First-principles data

formula & space group & theory & remark & wavenumber of the lowest-lying optical phonon at the Brillouin zone centre (negative if imaginary) [cm^-1] \\
\hline
NaBiF2I2 & P4mm & SevenNet-l3i5 (machine-learned potential) & doubtful: it relaxed to a cell whose proportions differ from the given one's by over 8% & -46.20 \\